First-principles data

CaIn2O4 (calcium indium oxide) in Pnma was studied in r2SCAN, where its static dielectric constant equals 19.
Within r²SCAN and r²SCAN+rVV10, BiYTe3 in R3m is found to have a static dielectric constant of 31.